{"compound": "AlSb2PTe5", "space_group": "P-3m1", "system": "P-3m1 order with 0% unlike pairs", "method": "MACE-MPA-0 (machine-learned potential)", "remark": "doubtful: it includes the strain energy of another functional's geometry", "E_f [eV per atom]": -0.1}